First-principles data

Within HSE06, Ti3IrRhIn3 (P3) is found to have a DOS within ~0.4 eV of E_F of 0.299 states/eV per atom.

Neutral Vac_Pt in PtPd3Sb (No. 12) (30-atom simulation cell) was studied in HSE06, where its DOS within ~0.4 eV of E_F equals 0.418 states/eV per atom.

Within GGA-PBEsol, Li_Ca in Ca2MgCu3Sn4 (No. 21) (1/6 substitution) is found to have a DOS within ~0.4 eV of E_F of 0.378 states/eV per atom.

Within rev-vdW-DF2, Pt substituting for Ag in Au5Ag (P-6m2) (1 in 4) (remark: doubtful) is found to have a DOS within ~0.4 eV of E_F of 0.347 states/eV per atom.

Neutral Vac_Y in Y3PtPd2In3 (No. 157) (27-atom simulation cell) was studied in HSE06, where its DOS within ~0.4 eV of E_F equals 0.530 states/eV per atom.

Within PBEsol+SOC, Ti4CrWGa4 (No. 83) is found to have a DOS within ~0.4 eV of E_F of 0.680 states/eV per atom, a largest single-site spin moment (m_max) of 2.823 μ_B and a largest magnitude of the atomic orbital moment μ_L of 0.027 μ_B.

Neutral Sb_i in Sb3Se2 (No. 166) (35-atom simulation cell) was studied in optB88-vdW, where its DOS within ~0.4 eV of E_F equals 0.367 states/eV per atom.

Lu_Ho in HoNi4Au (No. 216) (1/4 substitution) was studied in HSE06 (remark: doubtful: the cell isn't fully relaxed), where its DOS within ~0.4 eV of E_F equals 0.614 states/eV per atom, its spin polarisation near the Fermi level equals -70.41 %, its total spin magnetic moment of the cell equals 18.62 μ_B and its largest single-site spin moment (m_max) equals 3.649 μ_B.

Within HSE06, Sn_Si in Hf5Si3 (No. 193) (1/18 substitution) is found to have a DOS within ~0.4 eV of E_F of 0.352 states/eV per atom.

Ta2WMo5N8 (No. 156) was studied in r2SCAN+SOC, where its DOS within ~0.4 eV of E_F equals 0.346 states/eV per atom.

C_N in Ti2RhN (No. 166) (1/7 substitution) was studied in GGA-PBEsol, where its DOS within ~0.4 eV of E_F equals 0.690 states/eV per atom.

Pd substituting for Pt (site 1 of 2) in RhPt3 (P4/mmm) (under +2.4% of biaxial strain in the (001) plane, 1 in 24) was studied in GGA-PBEsol, where its DOS within ~0.4 eV of E_F equals 1.603 states/eV per atom.